Crystal, Case, Theory, Remark, Harmonic wave number of the lowest-energy mode in the band [1/cm], max. harmonic freq. in the band [1/cm]
clean Si(001)-2×1, "band of the bend of SiH bonded to Ge and two Si (2 modes per cell) at the reacting site after the step SiH2Cl2(g) → SiHCl2* + H* (at the two atoms of one dimer (bare Si and bare Ge)), 2.4 nm² cell", r²SCAN+rVV10, the product may have lower forms, 601, 622
β-Si3N4(0001) with 6.0 Cl and 6.0 NH per nm², "band of the antisymmetric Si-N stretch of NH bonded to two Si (mixed with the bend of NH bonded to two Si; motion of the slab's own bonds; 9 modes per cell), cell covering 1.5 square nanometres", r²SCAN+rVV10, such values missed their lab check in r2SCAN+rVV10, 962, 977
α-cristobalite SiO2(101) with 4.9 single silanols per nm², "band of the bend of CH bonded to two C and Hf (mixed with the Si-O stretch of OH bonded to Si; the 5th highest in wavenumber of 6 such; 2 modes per cell) at the reacting site after the step O-H* + HfCp(NMe2)3 → O-Hf(C5H5)(NMe2)2* + HNMe2, 1.6 nm² cell", r²SCAN+rVV10, such values missed their lab check in r2SCAN+rVV10; the product may have lower forms, 907, 911
"AlN(10-10), with one NH2 on each top Al and one H on each top N", "band of the scissor of NH2 bonded to Al (6 modes per cell) at the reacting site before the step N-H* + HfCl4 → N-HfCl3* + HCl, 0.9 nm² cell", r²SCAN+rVV10, -, 1557, 1591
hydroxylated m-HfO₂(1̄11) with 2.3 terminal and 2.3 bridging OH groups per nm², "band of the Hf-Cl stretch of Cl bonded to Hf (mixed with the skeletal bend at Hf bonded to seven O; 2 modes per cell) at the reacting site after the step O-HfCl3* + H2O → O-HfCl2(OH)* + HCl (earlier: HfCl4 binds at O-H and loses Cl as HCl), cell covering 1.3 square nanometres", r²SCAN+rVV10, "such values missed their lab check in r2SCAN+rVV10; the product may have lower forms; less sure, as it couples to atoms that were held", 357, 377
"hydroxylated α-Al2O3(0001), with 15.3 bridging OH per nm²", "band of the O-H stretch of weakly hydrogen-bonded OH bonded to two Al (2 modes per cell) at the reacting site after the step O-H* + O-MoF5* → (O)2MoF4* + HF (earlier: MoF6 binds at O-H and loses F as HF), 1.4 nm² cell", r²SCAN+rVV10, such values missed their lab check in r2SCAN+rVV10; the product may have lower forms, 3790, 3803